Within revPBE, RuCoNi2Si8 [P2/m] is found to have a density of states within about 0.4 eV of the Fermi energy of 0.292 states/eV per atom.
Within PET-OMat-S (machine-learned potential), Cd3MgZnSeTe4 [C222, #21] (remark: without LO-TO splitting) is found to have a highest optical phonon frequency at Γ of 246 cm⁻¹.
Within PET-OMAD-S (machine-learned potential), In3I2Br [P-6m2, #187] is found to have a polycrystalline shear modulus in the Voigt-Reuss-Hill approximation of 4.45 GPa, a VRH-averaged elastic modulus E of 12.27 GPa, an elastic stiffness constant C11 of 17.90 GPa, an elastic stiffness constant C12 of 14.46 GPa, an elastic stiffness constant C13 of 18.66 GPa and an elastic stiffness constant C33 of 28.59 GPa.
Within PBE, Ce2CoAgIn [Pmc21, #26] ((100) biaxial strain, ε = +2%) is found to have a net spin moment of 0.06 μ_B/atom.
Within MACE-MPA-0 (machine-learned potential), CoZnO2 [P3m1] (P3m1 order with 17% unlike pairs) is found to have a relative energy vs. the P3m1 ordering with 33% heteroatomic pairs of -7.178 meV/atom.
Within SevenNet-0 (machine-learned potential), Sr2ZrTiO6 [P4/mmm, #123] is found to have a volume per atom of 13.5 A^3/atom.
Within r²SCAN, tetragonal calcium titanium oxide perovskite is found to have a hole conductivity effective mass (directional harmonic mean) of 1.962 m0.
Pb6S5Se [C2/m, #12] was studied in PW91, where its computed VBM–CBM gap equals 0.25 eV.
Sb2Se3 (antimony(III) selenide) [Pnma, #62] (ε_[001] = -1.5%, uniaxial) was studied in HSE06@PBE, where its computed lowest direct bandgap equals 1.206 eV. Measurements on unstrained Sb2Se3 (orthorhombic, Pnma) find a smallest direct gap of 1.17 eV (298 K).
Within PW91, Mn2FeCo [P4mm, #99] (+1.5% (110) biaxial strain, out-of-plane dimension fixed) is found to have a net spin moment of 1.71 μ_B/atom.
Within PBEsol, CdHgSSe [P3m1, #156] ((0001) biaxial strain, ε = -1%) is found to have a lowest ω_opt(Γ) (< 0 if imaginary) of 27.08 cm⁻¹.
Within PBE, YSc2Al2N5 [R-3m, #166] is found to have a volume per atom of 11.0 A^3/atom.
Within HSE06@PBE, HgAsNI2 [Amm2, #38] is found to have a computed lowest direct bandgap of 2.177 eV.
Within PET-OMat-S (machine-learned potential), Bi2O2Te (bismuth oxytelluride) [I4/mmm, #139] is found to have a volume per atom of 20.8 A^3/atom.
ordered ZnS0.5Se0.5 [P3m1, #156] (3 GPa) was studied in r²SCAN+D3(BJ) (remark: without LO-TO splitting), where its highest optical phonon frequency at Γ equals 355 cm⁻¹.
ScSe (scandium monoselenide) [P-3m1, #164] ((0001) biaxial strain, ε = -1%) was studied in PBE+D3(BJ), where its density of states within about 0.4 eV of the Fermi energy equals 0.460 states/eV per atom, its strain energy equals 1.742 meV/atom and its mean in-plane stress σ_∥ (positive = tensile) equals -1.246 GPa.
Al6PAs3Sb2 [Cm] (at 8 GPa) was studied in HSE06@PBE, where its computed lowest direct bandgap equals 1.530 eV.
Within r²SCAN, Zr3Mo2CrN6 [P3m1, #156] (remark: not the ground state; doubtful: it includes the strain energy of another functional's geometry) is found to have an enthalpy of formation of -0.96 eV/atom.
Within PBEsol, Ti3Ag [Pm-3n, #223] is found to have an enthalpy of formation of -0.04 eV/atom.
Ni3Zn3Pb2 [Pmm2, #25] was studied in MACE-MPA-0 (machine-learned potential), where its bulk modulus B_0 equals 57 GPa.
BiVAs2Br2 [Pmm2, #25] was studied in optB88-vdW, where its net spin moment equals 0.00 μ_B/atom.
Within LDA, Ga2NI [P3m1, #156] is found to have a computed VBM–CBM gap of 0.00 eV.
TiTa5C6 [P-3m1, #164] was studied in PBEsol, where its volume per atom equals 10.8 A^3/atom.
Within MACE-MPA-0 (machine-learned potential), Zn7SnS4Se4 [Cmmm] is found to have an enthalpy of formation of -0.42 eV/atom.